Simulation summary

Q: What does r2SCAN on HSE06 geometries give for Ca on Hf's site next to S on O's site in monoclinic HfO2 in P21/c (charge +1, spin 1/2, on the O site with 3 Hf at a mean 2.08 Å, about C1 symmetry, nucleus: Hf with 6 O at 2.02 to 2.20 Å and 1 S at 2.50 Å, 2.5 Å from the atom with the most spin) (remark: this charge is never the stable one)?
A: The atomic spin population (Voronoi partitioning) is -0.001 electrons.